Computed values

| Compound | Space group | System | Functional | Remark | Specific surface energy [J/m2] |
|---|---|---|---|---|---|
| orthorhombic Ag₃PTe₄ | Pmn2₁, no. 31 | (100) slab, 4.3 Å film | r2SCAN+SOC | doubtful: it includes the strain energy of another functional's geometry | 0.37 |
| tetragonal Tl₂MnCl₂Br₄ | I4/mmm, no. 139 | (101) slab, 11.4 Å film | HSE06 | - | 0.04 |
| cubic BaSrPdAg | F-43m, no. 216 | (110) slab, 13.5 Å film | r²SCAN | - | 0.49 |
| trigonal In₂GaNSb₂ | P3m1, no. 156 | (11-20) slab, 8.2 Å film | GGA-PBEsol | - | 0.22 |
| TaPt | P4/nmm | (110) surface, 11.8 Å film | r2SCAN+D3(BJ) | - | 2.63 |
| PtAs | P63/mmc | (10-10) surface, 6.7 Å film | r²SCAN | - | 0.61 |
| MgCd4SeTe4 | Cm | (010) surface, 6.8 Å film | HSE06 | - | 0.29 |
| orthorhombic WV₂IrO₈ | Imm2, no. 44 | (010) slab, 9.9 Å film | r²SCAN | - | 0.96 |
| orthorhombic BaMnN₃ | Cmcm, no. 63 | (100) slab, 4.2 Å film | GGA-PBEsol | - | 1.00 |
| orthorhombic LiO | Pnma, no. 62 | (110) slab, 7.9 Å film | HSE12s | doubtful: it includes the strain energy of another functional's geometry | 0.83 |
| hexagonal HfZr₂ | P6/mmm, no. 191 | (10-10) slab, 12.9 Å film | HSE06 | doubtful: it includes the strain energy of another functional's geometry | 2.17 |
| trigonal Ti₃TaSn₂ | P-3m1, no. 164 | (10-10) slab, 4.0 Å film | GGA-PBEsol | - | 1.87 |
| orthorhombic Ti₂TaSi₆ | C222, no. 21 | (001) slab, 13.1 Å film | HSE03 | doubtful: it includes the strain energy of another functional's geometry | 2.22 |
| monoclinic Pb₂SeO₄F₂ | C2/c, no. 15 | (001) slab, 8.3 Å film | LDA | - | 0.42 |
| cubic NbFe₂In | Fm-3m, no. 225 | (110) slab, 6.4 Å film | PET-OMat-S (machine-learned potential) | - | 1.84 |
| cubic Cs₂BiF₆ | Fm-3m, no. 225 | (111) slab, 10.7 Å film | HSEsol | doubtful: it includes the strain energy of another functional's geometry | 0.05 |
| orthorhombic PtGeTe | Pca2₁, no. 29 | (100) slab, 12.5 Å film | r²SCAN | - | 0.94 |
| tetragonal Ta₃IrRh₂ | P4/mmm, no. 123 | (101) slab, 11.0 Å film | HISS | doubtful: it includes the strain energy of another functional's geometry | 2.91 |
| chalcopyrite ZnGeN₂ | - | (110) slab, 4.8 Å film | MACE-MPA-0 (machine-learned potential) | - | 1.68 |
| orthorhombic CdHg₂Se₂Te | Cmc2₁, no. 36 | (100) slab, 13.2 Å film | PET-OMat-S (machine-learned potential) | - | 0.09 |
| tetragonal La₂Au₂Ga | P4/mbm, no. 127 | (100) slab, 7.9 Å film | PET-MAD-S 1.6 (machine-learned potential) | - | 0.97 |
| tetragonal HfTi₂V₂N₅ | I4/mmm, no. 139 | (110) slab, 4.2 Å film | r²SCAN | - | 1.34 |
| Na2InGaSe4 | I-4 | (100) surface, 6.7 Å film | r2SCAN+D3(BJ)-ATM+SOC | doubtful: it includes the strain energy of another functional's geometry | 0.53 |
| cubic Mg₂ScPd | F-43m, no. 216 | (110) slab, 7.1 Å film | GGA-PBEsol | - | 1.05 |